DFT results

Zn3PAs in No. 25 was studied in MACE-MPA-0 (machine-learned potential), where its average volume per atom equals 20 Å^3/atom.
Au2MnLa in No. 123 (+1% biaxial strain parallel to (001)) was studied in PBEsol, where its average volume per atom equals 20 Å^3/atom.
HfTiMo2Si4 in Pmm2 was studied in r²SCAN+rVV10, where its density of electronic states g(E) within roughly 0.2 eV on either side of the Fermi level equals 0.476 states/eV per atom.
Within LDA, PbHgSe2 in P3m1 (remark: doubtful: it includes the strain energy of another functional's geometry) is found to have a heat of formation of -0.2 eV per atom.